First-principles data

1. Nd6O7Se2 (P-3m1, #164): r2SCAN (remark: 4f levels left out) calculated VBM–CBM gap 2.5 eV
2. Na2HgGeO4 (C2/c): HSE06 calculated VBM–CBM gap 2.6 eV
3. C17H23 (P-3): HSE06 calculated VBM–CBM gap 3.1 eV
4. K4PbI6 (R-3c): DD-r2SCANH with spin-orbit coupling calculated VBM–CBM gap 4.2 eV
5. Au6Ta12N5 (C2/m, #12): r2SCAN calculated VBM–CBM gap 0.0 eV
6. iridium(III) sulfate (Ir2(SO4)3) (R-3, #148): HSE06 calculated VBM–CBM gap 4.0 eV
7. copper thiophosphate (Cu3PS4) (I-42m, #121): r2SCAN calculated VBM–CBM gap 1.3 eV
8. SnCuBaLiS4 (I-4, #82): HSE06 calculated VBM–CBM gap 2.3 eV
9. Al4RhF15 (R32): r2SCAN calculated VBM–CBM gap 2.0 eV
10. Ag2Pd5Mg (P2/m, #10): r2SCAN calculated VBM–CBM gap 0.0 eV
11. BaHf3TiV7O24 (P1): HSE06 calculated VBM–CBM gap 2.6 eV
12. P3N3F6 (Pnma, #62): DD-r2SCANH calculated VBM–CBM gap 10.8 eV
13. strontium metaborate (SrB2O4) (Pbcn, #60): HSE06 calculated VBM–CBM gap 6.7 eV
14. PbMg7Ga8Se12S8 (P3m1): HSE06+D3 calculated VBM–CBM gap 0.8 eV
15. calcium selenogallate (CaGa2Se4) (C2/m, #12): G0W0 with spin-orbit coupling calculated VBM–CBM gap 2.7 eV
16. Al10Si2O19 (Pm, #6): r2SCAN calculated VBM–CBM gap 4.7 eV
17. RhTaGe (F-43m, #216): HSE06 calculated VBM–CBM gap 1.7 eV
18. Ag3AsS3 (R3c): HSE06 calculated VBM–CBM gap 1.8 eV [measured: band gap = 2.0 eV (approximate)]
19. NiSeS (Imma, #74): r2SCAN calculated VBM–CBM gap 0.0 eV
20. ZnNaAs (P4/nmm, #129): HSE06 calculated VBM–CBM gap 1.1 eV
21. Al6CdAs4Se4 (F-43m, #216): r2SCAN+rVV10 calculated VBM–CBM gap 1.4 eV
22. KLa2AgTe4 (P21/c): r2SCAN calculated VBM–CBM gap 1.8 eV
23. CdPbTeO6 (P-31c, #163): r2SCAN+rVV10 calculated VBM–CBM gap 1.2 eV
24. Cu17O18 (P-1): r2SCAN+U+rVV10 calculated VBM–CBM gap 0.0 eV